DFT results

With r2SCAN+U shifted to the HSE06 gap, we obtain for SrV4O10 in P-1 a refractive index n (λ → ∞) of 2.23, a high-frequency dielectric constant of 4.96, a n(589 nm) of 2.43, a long-wavelength birefringence of 0.213, a birefringence Δn at 589 nm of 0.459 and a direct absorption onset at α = 1 μm⁻¹ of 2.53 eV. With r2SCAN+rVV10 shifted to the HSE06 gap, we obtain for Ca2IBr3 in P-3m1 a refractive index n (λ → ∞) of 1.80, a high-frequency dielectric constant of 3.25, a n(589 nm) of 1.84, a long-wavelength birefringence of 0.023, a birefringence Δn at 589 nm of 0.025 and an Abbe number (νd) of 32. Calculations on FrK2Br3 in P-3m1 with r2SCAN+rVV10 shifted to the HSE06 gap yield a refractive index n (λ → ∞) of 1.64, a high-frequency dielectric constant of 2.69, a n(589 nm) of 1.66, a long-wavelength birefringence of 0.007, a birefringence Δn at 589 nm of 0.008 and an Abbe number (νd) of 38. Calculations on TlPb3Br7 in C2/m with r2SCAN shifted to the HSE06 gap with spin–orbit coupling yield a refractive index n (λ → ∞) of 2.36, a high-frequency dielectric constant of 5.57, a n(589 nm) of 2.56, a long-wavelength birefringence of 0.141, a birefringence Δn at 589 nm of 0.220 and an Abbe number (νd) of 7.7.